- the reaction HCOOH* → HCO* + OH* on Ru(10-15) precovered with 1.8 (EtCp) per nm², 1.69 nm² cell: optB88-vdW//rev-vdW-DF2 (remark: the same calculation in rev-vdW-DF2 missed its lab check on clean surfaces' barriers; an adsorbed state may be short-lived) Ea from the adsorbed reactant 0.45 eV
- Co(CO)4* → Co(CO)3* + CO* on Si-terminated CoSi2(111) with 5.4 CH3 nm⁻² preadsorbed, slab cell with a surface area of 1.12 nm²: optB88-vdW//rev-vdW-DF2 (remark: the same calculation in rev-vdW-DF2 missed its lab check on clean surfaces' barriers; the surface itself rearranges; only an estimate, as no saddle converged) Ea from the adsorbed reactant 0.40 eV
- the reaction CCCHC(O)CO* → CCCHCO* + CO* on Rh(100): rev-vdW-DF2 (remark: this method missed its lab check) Ea from the adsorbed reactant 0.24 eV